First-principles data

Compound	Symmetry	System	Functional	Length of the most stretched Ti–Si bond at 12.5% tensile strain [Å]	Length of the most stretched Ti–Si bond at 15% tensile strain [Å]
titanium disilicide	P6<sub>2</sub>22, #180	C40 structure, in tension along [10-10], other stresses relaxed	DFT-r2SCAN	3.200	3.365